| compound | symmetry | method | density of states within about 0.4 eV of the Fermi energy [states/eV per atom] |
|---|---|---|---|
| GaNi2Y | P63/mmc, #194 | DFT (LDA) | 0.612 |